Sc2Ta3Ge4 (space group Pnma) was studied in DFT-PBEsol, where its resistivity of a square wire of width 8 nm at 300 K equals 105.7 μΩ-cm.